Calculated properties

Within r2SCAN, the recoil ejection of O from the surface of OH-bearing amorphous HfO$_{2}$ with 6.7 OH per nm² (O atom 3.17 Å below the topmost atom, with 3 O-Hf bonds to the surface, recoil along the outward surface normal, 1.19 nm² cell, 0 K) (remark: a learned potential made the glass) is found to have an average O-Hf bond length to the surface before the kick of 2.17 angstrom, an atoms-in-molecules (AIM) charge on the kicked O before the impulse of -1.32 e and an average QTAIM charge of the Hf atoms directly bonded to it before the impulse of 2.64 e.
Within r2SCAN+rVV10//rev-vdW-DF2, adsorbed SiBrN(CH$_{3}$)$_{2}$ splitting into adsorbed N(CH$_{3}$)$_{2}$ and SiBr on tetragonal MoSi$_{2}$(110) with Mo/Si termination (remark: not checked against measurements) is found to have a surface reaction energy ΔE, each adsorbate in its own cell of 0.53 eV.
interstitial C at the Σ5 (310)[001] symmetric tilt grain boundary in bcc Mo (one C atom per 0.31 nm² of boundary, pulled along its normal at 0 K with the lateral lattice held, 52-site bicrystal 5.2 Å across at its narrowest with boundaries 13 Å apart, strain counted from the clean bicrystal's length) was studied in r2SCAN (remark: not fully relaxed), where its largest void radius r$_{void}$ to the nearest atomic center at ε = 15% equals 2.4 angstrom and its maximum sideways shift between adjacent atoms at a strain of 15% equals 0.8 angstrom.
the reaction of one HfBr$_{4}$, one SiCl$_{4}$ and 4 H$_{2}$, all in the gas phase, to give one solid HfSi plus 4 gaseous HBr and 4 gaseous HCl was studied in rev-vdW-DF2 (remark: this method missed its lab check, putting depositions too far uphill), where its E$_{elec}$(products) − E$_{elec}$(reactants) equals 6.85 eV, its reaction free energy ΔG(T = 200 °C, p$_{i}$ = 1 bar for each gas) equals 5.35 eV, its reaction free energy ΔG(T = 300 °C, p$_{i}$ = 1 bar for each gas) equals 5.04 eV and its reaction free energy ΔG(T = 400 °C, p$_{i}$ = 1 bar for each gas) equals 4.75 eV.
The etch step (*N)3SiF + HF(g) + NH3(g) → (*N)2SiF2 + *NH + NH3(g) (HF breaking the Si-N back bond, with NH3 as the proton's relay) on amorphous Si3N4 with 4.3 F and 4.3 NH per nm² (at the Si that starts bonded to F at 1.58, N at 1.73, N at 1.77 and N at 1.80 Å, whose 1.80 Å bond breaks, 1.16 nm² cell) was studied in HSE06-D3(BJ)//r2SCAN+rVV10 (remark: not checked against measurements; one patch of a glass that a learned potential made; one site of one small amorphous model; the surface is metastable, as it has a lower form), where its coadsorption energy E$_{coads}$ of both reactant molecules (negative = bound) equals -1.34 eV.
A Ga-for-Al substitution adjacent to a N interstitial in wurtzite aluminium nitride (P6$_{3}$mc) (charge -3, C1 but nearly Cs symmetry, local vibrational mode: the only one found about its light atoms, mainly a stretch of Al-N) was studied in r2SCAN, where its isotopic shift in harmonic frequency on replacing the defect's ¹⁴N with ¹⁵N equals -7.4 cm⁻¹.
V on Si's site at the 90° Shockley partial in Si (Fd-3m) (Burgers vector 1/6⟨112⟩, line along ⟨110⟩, glide plane (111), core structure: glide set, with the single-period reconstruction, one defect per 15.4 Å of line) was studied in dielectric-dependent r2SCAN hybrid on r2SCAN geometries (remark: the same calculation in r2SCAN missed its lab check; the clean core has a lower form, which was corrected for), where its defect–dislocation interaction energy at E$_{F}$ = E$_{g}$/2 above the VBM, attraction counted as positive, charge 0 at the core and -1 in bulk equals 1.10 eV.
Within r2SCAN+rVV10, the band of the O-H stretch of weakly hydrogen-bonded OH bonded to Si (one mode per cell) at the reacting site before the step O-SiMe3* + MgCp2 → O-Mg(C5H5)* + Si(C5H5)Me3 (earlier: SiMe3(NMe2) binds at O-H and loses NMe2 as HNMe2) on α-cristobalite SiO2(101) with 4.9 single silanols per nm² (1.6 nm² cell) (remark: such values missed their lab check in r2SCAN+rVV10) is found to have a wave number (harmonic) of 3760 cm⁻¹ and a harmonic band position after H → D exchange of 2739 cm⁻¹.
Within ωB97X-D3(BJ), gaseous Ti(NMe2)3(O2CH)⁻ (doublet, anion of: tris(dimethylamido)(formato)titanium) is found to have a Ti(center)–N(ligand) distance of 1.974 angstrom, a shortest central atom–ligand distance d(Ti–O) of 2.148 angstrom, a center-to-ligand d$_{max}$(Ti–O) of 2.495 angstrom, a minimum N-Ti-N angle of 101 degrees, a largest N–Ti–N bond angle of 121 degrees and a min ∠N-Ti-O of 90 degrees.
Within HSE06, a Gd-for-Ge substitution in argutite (germanium(IV) oxide) (remark: the host's gap may be too narrow; not checked against measurements; 4f levels left out) is found to have an ε(1+/0) − E$_{v}$ of 0.12 eV, an E$_{c}$ − ε(1+/0) of 3.66 eV, an ε(0/1−) − E$_{v}$ of 0.41 eV and an E$_{c}$ − ε(0/1−) of 3.37 eV.
An O atom (neighbours In at 2.07 Å (which has 5 O), In at 2.14 Å (4 O), In at 2.20 Å (6 O); 2.36 Å from the defect) at an O vacancy (charge +2; the missing O was bonded to 4 In; nearest metals In at 2.2 Å, In at 2.5 Å, In at 2.5 Å, In at 2.6 Å and In at 3.1 Å) in amorphous In-Ga-Zn oxide (In:Ga:Zn = 4:1:1) was studied in LAK ΔSCF on r2SCAN geometries (remark: not checked against measurements; a learned potential made the glass; without the cell's charged background, about 0.2 eV higher per unit of positive charge), where its ΔBE(O 1s) relative to the O mean in the defect-free film equals 0.56 eV.
rs-GaN with 4.17 cation% Sr and 4.17 cation% Hf (relaxed lattice parameters and positions (zero stress), one Ga$_{44}$Sr$_{2}$Hf$_{2}$N$_{48}$ SQS, no configurational averaging) was studied in LDA (remark: not checked against measurements), where its lattice constant a equals 4.252 angstrom.
Within r2SCAN ΔSCF, an O-for-C substitution adjacent to a Sc-for-Si substitution in 4H-carborundum (4H polytype, charge +1, on the C site with 4 Si at 1.88 to 1.90 Å and the Si site with 4 C at 1.88 to 1.89 Å, atom: O with 3 Si at 1.92 to 1.93 Å and 1 Sc at 2.12 Å, part of the defect) (remark: such values missed their lab check) is found to have an O 1s binding energy minus that of oxygen substituting for carbon in charge state +2 of -0.41 eV, an initial-state contribution to the O 1s core-level shift relative to substitutional O on the C site in charge state +2 of -0.75 eV and a final-state screening term in ΔE$_{B}$(O 1s) relative to O_C(q = +2) of 0.34 eV.
Within harmonic transition-state theory on r2SCAN+rVV10//rev-vdW-DF2, the reaction TiCpCl3* → TiCl3* + (Cp)* on Al-terminated γ-TiAl(110) precovered with 19.0 Ti per nm² (in-plane cell area 1.37 nm²) (remark: the same calculation in rev-vdW-DF2 missed its lab check on clean surfaces' barriers; the surface itself rearranges; the layer rearranges into a lower form than its reference; an adsorbed state may be short-lived; it may split as it lands; the barrier may be far too high, as the path may not begin at the reactant's lowest pose; the path may rise further; only an estimate, as no saddle converged; the slab's lower magnetic state isn't used; may be too fast, as any rise to the separated fragments isn't counted) is found to have a decadic logarithm of the forward rate coefficient in s⁻¹ at 200 °C of 4.1, a decadic logarithm of the forward rate coefficient in s⁻¹ at 300 °C of 5.6 and a decadic logarithm of the forward rate coefficient in s⁻¹ at 400 °C of 6.6.
The ligand transfer O* + PF5 → O-PF4* + F*, which hands F to a top Mg atom (originally bonded to 5 O) on pristine MgO(100) surface (surface area of 1.41 nm² per cell) was studied in r2SCAN+rVV10 (remark: includes a rearrangement of the surface), where its zero-point contribution to the reaction energy, referenced to the separated reactants and taken to the product equals 0.02 eV.
The removal of one surface atom as H2O(g) on HF-covered rutile SnO$_{2}$(110) (1.6 HF/nm², initially bare) (surface area of 1.29 nm² per cell) was studied in rev-vdW-DF2//r2SCAN+rVV10 (remark: not checked against measurements; an upper bound; sensitive to the slab's thickness), where its ΔE$_{rem}$ (minimum over sites found, any ligands supplied by the surface) equals 3.80 eV.